Computed values

As₄Te₂S₃ (P2₁/m); r²SCAN+D4; ρ 4.15 g/cc; E_hull (compound itself excluded from the hull) 51 meV per atom
TlBa2LaCu2O7 (Pmm2); r²SCAN; ρ 7.33 g/cc; E_hull (compound itself excluded from the hull) -23 meV per atom; cohesive energy of the solid 4.95 eV/atom
NaBa₂RhO₆ (Imm2); r²SCAN; ρ 5.72 g/cc; E_hull (compound itself excluded from the hull) 46 meV per atom; cohesive energy of the solid 4.57 eV/atom
vimsite (calcium metaborate dihydrate); r²SCAN+rVV10; ρ 2.58 g/cc; E_hull (compound itself excluded from the hull) 6 meV per atom; cohesive energy of the solid 5.28 eV/atom; vs observed: density 2.54 g/cm³ (vimsite)
Tl₂LuYTe₄ (I4̄2m); r²SCAN+rVV10; ρ 7.15 g/cc; E_hull (compound itself excluded from the hull) 219 meV per atom; cohesive energy of the solid 3.94 eV/atom
cubic Sr2Si (Fm-3m); r²SCAN+rVV10; ρ 3.08 g/cc; E_hull (compound itself excluded from the hull) 19 meV per atom; cohesive energy of the solid 3.36 eV/atom
Rb₂K₄S₃ (Amm2); r²SCAN+rVV10; ρ 2.53 g/cc; E_hull (compound itself excluded from the hull) 10 meV per atom; cohesive energy of the solid 2.88 eV/atom
La₂NiO₄ (I4/mmm); r²SCAN+rVV10; ρ 7.16 g/cc; E_hull (compound itself excluded from the hull) -13 meV per atom; cohesive energy of the solid 6.57 eV/atom; vs observed: La2NiO4 (Fmmm): density 7.02 g/cm³ (powder, 298 K, from literature cell parameters, X-ray density)
Li₂BeSi (F4̄3m); r²SCAN; ρ 1.80 g/cc; E_hull (compound itself excluded from the hull) 48 meV per atom; cohesive energy of the solid 3.08 eV/atom
TaCBr (P3m1); r²SCAN+rVV10; ρ 8.02 g/cc; E_hull (compound itself excluded from the hull) 630 meV per atom; cohesive energy of the solid 6.02 eV/atom
SrGe (strontium monogermanide) (Pnma); r²SCAN; ρ 4.65 g/cc; E_hull (compound itself excluded from the hull) 13 meV per atom; cohesive energy of the solid 3.54 eV/atom; N(EF) 0.23 per eV per atom
BaFeSi (P2₁/m); r²SCAN; ρ 4.42 g/cc; E_hull (compound itself excluded from the hull) 123 meV per atom; cohesive energy of the solid 4.03 eV/atom; N(EF) 0.60 per eV per atom
HfSeS (P3m1); r²SCAN; ρ 6.42 g/cc; E_hull (compound itself excluded from the hull) 2 meV per atom
MoRuP (Pnma), NM calculation; r²SCAN; ρ 9.39 g/cc; cohesive energy of the solid 5.66 eV/atom; N(EF) 0.79 per eV per atom
Ga₃AlO₆ (Cm); r²SCAN; ρ 5.42 g/cc; E_hull (compound itself excluded from the hull) 5 meV per atom; cohesive energy of the solid 5.30 eV/atom
K₂Au (I4/mmm); PBE; ρ 3.42 g/cc; E_hull (compound itself excluded from the hull) 3 meV per atom; cohesive energy of the solid 1.80 eV/atom; N(EF) 0.63 per eV per atom
Tl₃Au₄Te₃ (P2₁/m); PBEsol; ρ 10.76 g/cc; N(EF) 0.18 per eV per atom
karrooite (magnesium dititanate) (Cmcm); r²SCAN; ρ 3.66 g/cc; E_hull (compound itself excluded from the hull) -2 meV per atom; cohesive energy of the solid 6.44 eV/atom; vs observed: density 3.66 g/cm³ (theoretical full density)
Ag₃SbS₄ (P3₁21); r²SCAN; ρ 5.13 g/cc; E_hull (compound itself excluded from the hull) 43 meV per atom; cohesive energy of the solid 3.02 eV/atom
WFe₂ Laves phase; PBE; ρ 13.36 g/cc; E_hull (compound itself excluded from the hull) -13 meV per atom; cohesive energy of the solid 6.11 eV/atom; N(EF) 0.91 per eV per atom
Y2Ni2Al (Immm); r²SCAN+rVV10; ρ 5.79 g/cc; E_hull (compound itself excluded from the hull) -18 meV per atom; cohesive energy of the solid 4.96 eV/atom; N(EF) 0.58 per eV per atom
KCo₂SeS (I4mm); r²SCAN; ρ 4.54 g/cc; cohesive energy of the solid 3.82 eV/atom; N(EF) 0.41 per eV per atom
NiHfN₂ (I4₁/amd); r²SCAN; ρ 10.41 g/cc; E_hull (compound itself excluded from the hull) 71 meV per atom; cohesive energy of the solid 6.17 eV/atom
Cs₂PtI₂Cl₄ (I4/mmm); PBE; ρ 4.28 g/cc; E_hull (compound itself excluded from the hull) 12 meV per atom; cohesive energy of the solid 2.85 eV/atom
KHSO₅·H₂O (C2/c); r²SCAN+rVV10; ρ 2.25 g/cc; E_hull (compound itself excluded from the hull) 96 meV per atom; cohesive energy of the solid 3.84 eV/atom
HfTaC₂ (R3̄m); r²SCAN; ρ 13.58 g/cc; cohesive energy of the solid 8.32 eV/atom; N(EF) 0.27 per eV per atom; vs observed: Ta0.5Hf0.5C (alloy, rock salt, Fm-3m): density 13.6 g/cm³ (X-ray diffraction)
MgMn₄Te₅ (I4̄); r²SCAN+rVV10; ρ 4.66 g/cc; E_hull (compound itself excluded from the hull) 19 meV per atom; cohesive energy of the solid 3.45 eV/atom
Cs3CuZrS4 (P21); r²SCAN; ρ 3.70 g/cc; E_hull (compound itself excluded from the hull) 46 meV per atom; cohesive energy of the solid 4.04 eV/atom
P₄S₃Br₂ (C2); r²SCAN+D4; ρ 2.41 g/cc; E_hull (compound itself excluded from the hull) 14 meV per atom
ReCl₄ (rhenium tetrachloride) (Fdd2); r²SCAN+rVV10; ρ 4.80 g/cc; E_hull (compound itself excluded from the hull) 44 meV per atom; cohesive energy of the solid 3.50 eV/atom
InRhI₆ (R3̄); r²SCAN+rVV10; ρ 6.05 g/cc; E_hull (compound itself excluded from the hull) 129 meV per atom; cohesive energy of the solid 2.50 eV/atom
Na₃Mn(CO₃)As (P2₁); r²SCAN; ρ 3.09 g/cc; E_hull (compound itself excluded from the hull) 44 meV per atom; cohesive energy of the solid 4.26 eV/atom